DFT results

Calculations on Li2Mg2AsP (P-4m2) (1 + 1 superlattice) with PBEsol yield a hole effective mass (harmonic mean over directions) of 0.325 m0, a Voigt–Reuss–Hill shear modulus of 40.32 GPa, a Young's modulus E in the Hill approximation of 96.32 GPa, a Poisson's ratio (Hill) of 0.194, a longitudinal sound speed in the polycrystalline material of 6.504 km s⁻¹ and a v$_{t}$ (polycrystal) of 4.006 km s⁻¹.
Calculations on Ni$_{3}$Si (trinickel silicide) (Pm-3m) (+1% uniaxial strain along [110]) with r2SCAN yield an atomic volume of 10.4 Å³ per atom.
Calculations on YAgTe$_{2}$ (P2/m) with PBEsol yield an atomic volume of 29.8 Å³ per atom.
With HISS, we obtain for CaMnF$_{6}$ (R-3) (-4.5% uniaxial strain along [0001], other dimensions held) (remark: without LO-TO splitting) an ω$_{max}$(Γ) of 678 cm⁻¹.